[DFT-PBEsol] tetragonal Ca5Ba4 (No. 139), Y dopant on a Ba site (Y_Ba), 1 of 12 replaced: energy of substitution = 0.68 eV
[r²SCANh] rhombohedral Mn2LiNaCl6 (No. 146) (remark: doubtful: it includes the strain energy of another functional's geometry): enthalpy of mixing ΔH_mix from the R-3 end members NaMnCl3 and LiMnCl3 = 4.108 meV per atom
[optB88-vdW] (11-20)-oriented rhombohedral Cu2NiCo surface (No. 166), d_slab = 3.7 Å: work function = 4.51 eV
[SevenNet-0 (machine-learned potential)] tetragonal InMg2CaO (No. 123): Voigt–Reuss–Hill shear modulus = 32.91 GPa, aggregate Young's modulus Y (VRH) = 86.84 GPa, highest zone-center phonon frequency of the computed cell = 238.5 cm⁻¹, polycrystalline Poisson's ratio ν (Hill average) = 0.319
[PET-MAD-S 1.6+D3(BJ) (machine-learned potential)] monoclinic InCuSrSe3 (No. 11): Voigt–Reuss–Hill shear modulus = 27.51 GPa, aggregate Young's modulus Y (VRH) = 70.13 GPa, polycrystalline Poisson's ratio ν (Hill average) = 0.275, v_L (polycrystal) = 3.903 km s⁻¹, transverse sound velocity v_t of the polycrystalline aggregate = 2.175 km s⁻¹, elastic-constant Debye temperature T_D = 250.2 K
[MGGAC] Fe5Al6 (Immm): near-Fermi-level density of states (DOS, window half-width ≈ 0.4 eV) = 0.588 states/eV per atom, spin polarisation in the vicinity of the Fermi level = -35.67 %, largest local magnetic moment (spin contribution) = 2.313 μB
[vdW-DF-cx] monoclinic OsRu3Te4Se4 (No. 12) (remark: doubtful: it includes the strain energy of another functional's geometry): enthalpy of mixing ΔH_mix from the P2/m end members OsTeSe and RuTeSe = -0.378 meV per atom
[DFT-HSE06] (1 1 0)-oriented tetragonal CuRhHf4 surface (No. 123), d_slab = 9.0 Å: calculated bandgap = 0.00 eV
[DFT-PBEsol] tetragonal Ga5AuTe8 (No. 111), neutral interstitial Li (Li_i), pure-element reservoirs, 28-atom supercell: defect formation enthalpy ΔH_f = -0.76 eV
[OFR2] (1 1 0)-oriented cubic AlZnRhIr surface (No. 216), d_slab = 4.2 Å: calculated bandgap = 0.00 eV
[HSE03] Chevrel-phase Mo6EuSe8, neutral Se antisite on the Mo site (Se_Mo), 30-atom simulation cell: total spin moment per cell = 14.12 μB, largest local magnetic moment (spin contribution) = 6.887 μB
[DFT (LDA)] (0 1 0)-oriented orthorhombic Ag2AsS3 surface (No. 44), d_slab = 5.7 Å (remark: doubtful: it includes the strain energy of another functional's geometry): surface formation energy = 0.38 J m⁻²
[PET-OMat-S (machine-learned potential)] orthorhombic Zn5Pt5La2 (No. 47), neutral Zn vacancy defect (Vac_Zn) (next to 4 Pt and 4 Zn), pure-element reservoirs, 24-atom supercell: defect formation enthalpy ΔH_f = 1.24 eV
[DFT-PBEsol] (1 0 0)-oriented tetragonal CuAgCs2Br6 surface (No. 139), d_slab = 3.7 Å: E_vac − E_VBM = 5.96 eV
[LAK] delta-AuSn (P63/mmc): near-Fermi-level density of states (DOS, window half-width ≈ 0.4 eV) = 0.311 states/eV per atom
[DFT-PBEsol] (1 1 0)-oriented L10 NiCo surface (No. 123), d_slab = 8.6 Å: net magnetization = 1.20 μ_B/atom